DFT results

With LAK on r²SCAN geometries, we obtain for an O atom (bonded to 2 In and 2 Zn; 3.69 Å from the defect) at interstitial H (charge -1; as a hydroxyl; nearest metals Zn at 2.4 Å, Zn at 2.6 Å, In at 2.7 Å, In at 2.7 Å and Zn at 2.8 Å) in amorphous indium gallium zinc oxide with an atomic ratio of In:Ga:Zn = 2:1:3 (remark: such values missed their lab check; a learned potential made the glass; it may ionize in a larger cell; metals trap two of the electrons, and in HSE06 such forms are almost never as stable as charge +1; includes a lasting rearrangement of the glass) a ¹⁷O NMR quadrupolar coupling parameter C_Q of 3.17 MHz.